First-principles data

PtPdSe2TeS, sheet; GGA-PBEsol; calculated band gap Eg 1.33 eV
Ga₃Al₂As₅ (R3m), (112̄0) surface plane, 6.1 Å slab; GGA-PBE; ionization potential (IP) 5.14 eV